According to HSE, hexagonal LaPdSi (space group P-6m2) (uniaxially strained by +2.4% along [1-100]) has a frequency of the lowest Γ-point optical mode (negative values denote imaginary frequencies) of 101.1 cm-1.
According to PET-OMAD-S (machine-learned potential), tetragonal MgYAg2 (space group P4/mmm) has a highest phonon frequency at q = 0 for the cell used in the calculation of 219.4 cm-1.
At the HSE level, orthorhombic ordered Mg0.75Hg0.25Se (space group Cmmm) shows a calculated lowest direct band-gap energy E_dir of 0.450 eV.
At the r²SCAN level, orthorhombic ordered Mg0.5Zn0.5Te (space group Pmc21) ((100) biaxial strain, ε = -2.4%) shows a V/N of 30 A^3/atom.